Simulation summary

[DFT (PBE)] Pb4HgRh [I422, #97], +1.5% uniaxial strain along [100], other dimensions held: density of states N(E) averaged over approximately EF ± 0.2 eV = 0.599 states/eV per atom, strain energy Es = 1.169 meV per atom, σ (uniaxial, tension positive) = 1.031 GPa